Simulation summary

Compound & Space group & expt. & Functional & ΔE_f [eV atom⁻¹] \\
\hline
tetragonal SbO₂ & #136 & Sb2O4 (phase not stated): formation enthalpy = -213 kcal/mol (298 K) & SevenNet-l3i5 (machine-learned potential) & -1.20 \\